The (100) facet of MgRh$_2$Zn$_2$ [#127] (10.3-Å-thick slab) was studied in PBEsol, where its work function φ equals 4.43 eV.
The (100) surface of SrPd2Sb2 [P4/nmm] (6.9 Å film) was studied in PBEsol, where its work function φ equals 4.02 eV.
Within PBEsol, the (110) facet of Mg$_4$Sc$_3$Ag [#123] (7.4-Å-thick slab) is found to have a work function φ of 3.84 eV.
The (010) facet of Sc$_4$BBr$_3$Cl$_2$ [#12] (5.4-Å-thick slab) was studied in PBEsol, where its work function φ equals 2.88 eV.
Within HSE06, the (100) facet of MgSnP [#129] (8.8-Å-thick slab) is found to have a work function φ of 3.52 eV.
Within r2SCAN, the (100) surface of HfNi2Si2 [I4/mmm] (5.6 Å film) is found to have a work function φ of 4.65 eV.
Within PBEsol, the (100) facet of YIr$_2$P$_2$ [#129] (6.1-Å-thick slab) is found to have a work function φ of 4.30 eV.
The (101) facet of KRh$_2$P$_2$ [#139] (3.7-Å-thick slab) was studied in r2SCAN+SOC (remark: doubtful), where its work function φ equals 4.23 eV.
Within PBEsol, the (11-20) surface of SmTlSe2 [R-3m] (4.2 Å film) is found to have a work function φ of 4.77 eV.
Within r2SCAN, a (100) slab of SrMgAg (slab thickness of about 8 Å, indexed in the ordered cell, Ag atoms nearest the surface replaced with Cu) is found to have a work function φ of 3.26 eV.
Within r2SCAN+rVV10, a 2D sheet of ordered Ge$_{0.4}$Si$_{0.6}$C [#44] (1 ML) (remark: doubtful) is found to have a work function φ of 4.71 eV.
The (010) facet of Ca$_2$PtP [#38] (8.6-Å-thick slab) was studied in HISS, where its work function φ equals 2.92 eV.
Within r2SCAN, the (110) facet of CaMgAu$_2$ [#123] (7.2-Å-thick slab) is found to have a work function φ of 3.28 eV.
A (100) slab of Mg$_2$LaZn$_2$ (slab thickness of about 9 Å, indexed in the ordered cell, La atoms nearest the surface replaced with Ce) was studied in HISS (remark: doubtful), where its work function φ equals 3.38 eV.
Within HSE06, the (11$\bar{2}$0) facet of ordered Ti$_2$Ga$_{0.5}$Al$_{0.5}$N [#187] (4.5-Å-thick slab) is found to have a work function φ of 3.63 eV.
The (11$\bar{2}$0) facet of Ba$_3$SnN [#194] (15.1-Å-thick slab) was studied in vdW-DF3-opt2, where its work function φ equals 2.60 eV.